Computed values

- thermal atomic layer deposition of Ir by exposing Ir(111) to (η⁵-C₅H₄Et)Ir(η⁴-1,3-C₆H₈), O3 and H2 in that order, doses: 10 Pa for 2 s then 100 Pa for 10 s then 100 Pa for 10 s, with 5 s purges, chd: 1,3-cyclohexadiene: a mean-field microkinetic model on r2SCAN+rVV10//rev-vdW-DF2 (worse than guessing on published processes) (remark: this model missed its lab check; the model has no sink for the precursor's carbon, so any that stays limits growth; self-limited growth) net growth per cycle (GPC) of Ir at 300 °C 1.5 atoms/nm², net growth per cycle (GPC) of Ir at 400 °C 1.5 atoms/nm²